Calculated properties

- 1,3-butadiene adsorbed on hydroxylated α-Al2O3(0001), with 15.3 bridging OH per nm², associative (non-dissociative) adsorption at 0.73 nm⁻²: r2SCAN+rVV10 distortion energy of the surface on adsorption 0.02 eV, adsorbate distortion energy 0.00 eV, interaction energy (E_int) of the distorted fragments, adsorbate and surface -0.50 eV, nonlocal correlation contribution to the adsorption energy (dispersion) -0.24 eV
- zinc-blende BP [F-43m], substitutional W on the B site, q = -1: r2SCAN + T-matrix (remark: not checked against measurements) frequency of resonant phonon scattering 3.2 THz
- H_i near the SiO2/4H-SiC interface, polar (0001) and (000-1) faces, 2.4 Å into the 4H-SiC from interface 2, the C face, (000-1), of 4H-SiC against SiO2, bonded to 1 C + 1 Si at charge +1, bonded to 1 C at charge -1: TASK (remark: one site in one model; one charge is only metastable; the same calculation in HSE06 missed its lab check) position of the +1/0 charge transition level relative to the valence-band maximum of 4H-SiC -0.26 eV
- pristine Ru(0001), reaction RuO4 → RuO3* + O* at a full inhibitor layer of benzenethiol (bound by PhSH → C6H5* + S* + ½ H2; 1.9 per nm²), 1.57 nm² slab cell, gas phase at 10 Pa: transition-state theory on rev-vdW-DF2//r2SCAN+rVV10 (remark: not checked against measurements; with estimated vibrations) log k (base 10, k in s⁻¹) for the surface reaction from the adsorbed state at 250 °C 12.8, log10 of the reactive uptake coefficient at 250 °C 0.0
- amorphous multicomponent oxide with In, Ga and Zn cations in a mole ratio of 2:1:1, Ga atom (bonded to 4 O; 2.31 Å from the defect) at an O vacancy (charge +2; the missing O was bonded to 1 In and 2 Ga; nearest metals Ga at 2.3 Å, In at 2.5 Å, Ga at 2.6 Å, In at 3.1 Å and In at 3.6 Å): HSE06 on r2SCAN geometries (remark: such values missed their lab check; a learned potential made the glass) ⁷¹Ga quadrupolar coupling constant C_Q 23.3 MHz
- β-phase Si3N4 (0001) surface with areal densities of 6.0 NH2/nm² and 6.0 NH/nm², band of the rock of NH2 bonded to Si (the 3rd highest in wavenumber of 3 such; one mode per cell) at the reacting site after the step N-H* + Hf(NMe2)4 → N-Hf(NMe2)3* + HNMe2, 1.5 nm² per periodic cell: GGA-PBEsol (remark: not checked against measurements; the product may have lower forms; less sure, as it couples to atoms that were held) integrated IR absorption intensity per cell, polarised along the surface normal 0.1 km/mol
- gas-phase dissociation CoCl2(tmeda)⁻ → CoCl(tmeda) + Cl⁻, tmeda: tetramethylethylenediamine: ωB97M-V//ωB97X-D3(BJ) (remark: not checked against measurements) dissociation energy at 0 K 1.31 eV
- phosphosilicate glass with one P to eight Si (modelled as Si32P4O74), reaction Si-O + NH3 → Si-NH2 + H-O of one molecule with one Si-O bond, mean over 3 typical bonds: r2SCAN on r2SCAN+rVV10 geometries (remark: barely checked against measurements; the glass is a bond-switching model; probably about 0.2 eV too low, to judge by coupled cluster on molecules; at some sites the attacked bond doesn't fully break; at some sites a higher saddle may lie on the way) energy of the activated complex relative to the free gas and the bare glass 2.14 eV, transition-state energy above the molecule's lowest state beside the bond 2.20 eV
- O diffusion into the Si-terminated C54-TiSi2(111) surface, axes a < b < c, the most weakly bound atom of an adsorbed layer of 4.4 O atoms/nm² (3 per cell), with the others left on the surface, from its most stable site on the surface to that up to 2.15 Å deep: BEEF-vdW + harmonic transition-state theory on rescaled rev-vdW-DF2 geometries and vibrations (remark: not checked against measurements; the clean surface is partly reconstructed) common logarithm of the first-order rate constant (s⁻¹) at 200 °C -3.1, common logarithm of the first-order rate constant (s⁻¹) at 300 °C -0.3, common logarithm of the first-order rate constant (s⁻¹) at 400 °C 1.6
- amorphous multicomponent oxide with In, Ga and Zn cations in a mole ratio of 3:1:2, O atom (bonded to 2 In and 1 Zn at 1.87 to 2.06 Å), pristine, quenched model 2: HSE06 on r2SCAN geometries (remark: such values missed their lab check; a learned potential made the glass) ¹⁷O C_Q 3.62 MHz
- amorphous In-Ga-Zn oxide (In:Ga:Zn = 1:2:1), Ga atom (bonded to 4 O at 1.84 to 1.91 Å), defect-free, quenched sample 2: LAK on r2SCAN geometries (remark: such values missed their lab check; a learned potential made the glass) ⁷¹Ga quadrupolar coupling constant C_Q -13.4 MHz
- decomposition of surface-bound AlHBr to surface-bound AlH and bromine adatom on Mo(110): harmonic transition-state theory on rev-vdW-DF2 (remark: this method missed its lab check on barriers; no saddle, as the path falls straight to the products) log10(k_rev/s⁻¹) at 300 °C, per site at unit coverages 9.7